When ZnMnIn4S8 [Cm] (at 300 K) is calculated with r2SCAN+rVV10, the frequency at 50% cumulative lattice thermal conductivity is 44 cm^-1 and the frequency at 90% cumulative lattice thermal conductivity is 90 cm^-1. When Cs2ZrSe3 [Cmcm] (at 300 K) is calculated with r2SCAN+rVV10, the frequency at 50% cumulative lattice thermal conductivity is 107 cm^-1 and the frequency at 90% cumulative lattice thermal conductivity is 228 cm^-1. When monoclinic AgCdInSe3 [#8] (T/K = 300) is calculated with r2SCAN+rVV10, the frequency at 50% cumulative lattice thermal conductivity is 32 cm^-1 and the frequency at 90% cumulative lattice thermal conductivity is 97 cm^-1. When Ba2Ca2Cu3HgO8 [P4/mmm] (at 300 K) is calculated with r2SCAN, the frequency at 50% cumulative lattice thermal conductivity is 114 cm^-1 and the frequency at 90% cumulative lattice thermal conductivity is 316 cm^-1.